Computed values

S₃Sb₂ [P2₁/c], ultrathin sheet, 2 layers | HISS | electron affinity χ 3.6 eV
TiTaZnC, (11-20) film, about 9 Å thick (on the ordered crystal's own axes), with Al for the outermost Ti | HSE06 | calculated band gap 0.0 eV
Sc2Cu2In [P4/mbm], Ni substituting for Cu, 1 in 12 | HSE06 | average DOS within approximately ±0.4 eV of the Fermi level 0.536 states/eV per atom
AlBNb₄(101) slab [P4/mcc], 7.7 Å film | vdW-DF2 (remark: doubtful: it includes the strain energy of another functional's geometry) | surface energy σ 2.1 J m⁻²
MnAl [Pm-3m] | r²SCAN | average DOS within approximately ±0.4 eV of the Fermi level 0.506 states/eV per atom | spin polarisation of the electronic states near the Fermi level -42.15 % | largest atomic spin magnetic moment 3.368 Bohr magnetons [expt.: MnAl (τ, P4/mmm): ordered moment = 1.94 μB (for Mn)]
GaNiTa(101̄0) slab [P6̄2m], 5.4 Å film | HISS (remark: doubtful: it includes the strain energy of another functional's geometry) | surface energy σ 3.1 J m⁻²
Pt₆Zn₅Zr [C2/m], neutral Zn vacancy (V_Zn) (site 1 of 3), 36-atom cell, from the pure elements | r²SCAN (remark: doubtful) | energy of formation 1.3 eV
Pt₃Se₈Sn [P3̄m1], In dopant on a Pt site (In_Pt) (site 1 of 2), 1 in 9 | HISS | average DOS within approximately ±0.4 eV of the Fermi level 0.093 states/eV per atom